DFT results

HfSc₅Au₈ (space group Cmmm) | r2SCAN+SOC (remark: doubtful: it includes the strain energy of another functional's geometry) | energy of mixing ΔE_mix (reference states: Sc₃Au₄ and Hf₃Au₄, both in space group I4/mmm) 23.65 meV per atom